Simulation summary

CsBaNb2S6 [Cm] by DFT (PBEsol) -> ΔHf -1.35 eV per atom
MnNi4O5 [R-3m, No. 166] by r²SCAN+U -> ΔHf -1.38 eV per atom
FeNi3Al2Si2 [P21] by DFT (r2SCAN) -> atomic volume 11.5 Å³/atom
ZrLa2CaO6 [P2_1/c, No. 14] by DFT (r2SCAN) -> ΔHf -3.66 eV per atom
BaSi2S5 [P31m] by DFT (r2SCAN) -> theoretical density 3.10 g/cm³, decomposition energy (negative if stable) 40 meV/atom, cohesive energy (E_coh) 4.51 eV per atom
CuPdMn4 [P4/mmm, No. 123] by DFT (r2SCAN) -> theoretical density 7.66 g/cm³, cohesive energy (E_coh) 3.71 eV per atom, N(EF) 0.58 per eV per atom
AgBr2 [C2/m, No. 12] by HSEsol -> computed E_gap 0.30 eV
BiAgK2 [Cmcm, No. 63] by DFT (r2SCAN) -> theoretical density 4.58 g/cm³, decomposition energy (negative if stable) -25 meV/atom, cohesive energy (E_coh) 2.14 eV per atom
elpasolite YNaCs2Br6 [Fm-3m, No. 225] by r²SCAN+rVV10, harmonic -> lowest zone-center optical phonon frequency from r2SCAN (imaginary modes shown as negative) -13 cm⁻¹, highest zone-centre mode frequency from r²SCAN, neglecting LO–TO splitting 207 cm⁻¹, lowest r2SCAN phonon frequency at zone-boundary points q = G/2 (negative if imaginary) -10 cm⁻¹, frequency of the most unstable phonon mode from r2SCAN (negative, or 0 if all modes are stable) -13 cm⁻¹, phonon cutoff frequency from r2SCAN 237 cm⁻¹, frequency of the octahedral tilting phonon from r2SCAN (imaginary values given as negative) -13 cm⁻¹
BeNiFe3Si3 [R3, No. 146] by DFT (r2SCAN) -> K0 201 GPa
Mg3TeO6 [R-3] by r²SCAN+rVV10 -> K0 141 GPa
half-Heusler NiMnAs by DFT (PBE) -> largest atomic magnetic moment 3.50 μB, magnetization 1.04 T, magnitude of the spin polarisation P at the Fermi energy 100 %, energetic preference for ferromagnetism over the lowest-lying alternative ordering 198 meV per magnetic atom